DFT results

With DFT-PBEsol, we obtain for Na₂AgP (Cmcm, orthorhombic) a transverse speed of sound in a polycrystal of 2.231 km/s and an elastic Debye temperature of 267.3 K.

Calculations on Ti₂Zr₄N₃ (Cm, monoclinic) with DFT (r2SCAN) yield a mean distance from the Zr site to its 3 nearest neighbours of 2.282 Å.

With DFT (r2SCAN), we obtain for BaCu₂HfS₄ (I222, orthorhombic) (remark: doubtful) an electron effective mass of 0.82 m_e.

With SevenNet-l3i5 (machine-learned potential), we obtain for rhombohedral BaTiO3 (R3m) (+2.25% uniaxial strain along [11-20], other dimensions held) an energy relative to the unstrained cell of 4.293 meV/atom and a uniaxial stress, positive in tension of 4.368 GPa.

Calculations on GaBP₂ (P3m1, trigonal) (+3% (0001) biaxial strain, out-of-plane dimension fixed) with DFT (LDA) yield an energy relative to the unstrained cell of 22.57 meV/atom and a mean in-plane stress, positive in tension of 7.405 GPa.

Calculations on InAl₂Ga₄P₄Sb₃ (Cm, monoclinic) with DFT (r2SCAN) yield a hole mass (harmonic mean over directions) of 0.284 m_e, a highest zone-centre vibration of the computed cell of 422.9 cm⁻¹ and an energy of mixing from InGa6P4Sb3 and InAl6P4Sb3 in the Cm structure of -9.118 meV/atom.

Calculations on W₃B₂ (P4/mbm, tetragonal) with HISS yield a bulk modulus of 379 GPa.

Calculations on KLaTi₂O₆ (Imm2, orthorhombic) with hybrid DFT (HSE06) yield a theoretical band gap of 3.5 eV.